DFT results

In3AlAs4 [Pm] / SCAN (remark: doubtful: it includes the strain energy of another functional's geometry) / energy per atom referenced to the Cm-ordered phase with 42% unlike pairs 5.159 meV/atom
In3AlSb4 [Cm] / r2SCAN / energy per atom referenced to the Cm-ordered phase with 42% unlike pairs 5.229 meV/atom
Ge4Si3Sn [Pm] / HSE06 (remark: doubtful: it includes the strain energy of another functional's geometry) / energy per atom referenced to the Cm-ordered phase with 42% unlike pairs -5.635 meV/atom
AlGa3Sb4 [Cc] / PBE+D3(BJ) / energy per atom referenced to the Cm-ordered phase with 42% unlike pairs -0.005 meV/atom